Calculated properties

TiPt2Cu [P4/mmm], (110) surface, 6.8 Å film | LDA (remark: doubtful: it includes the strain energy of another functional's geometry) | surface energy: 1.8 J/m²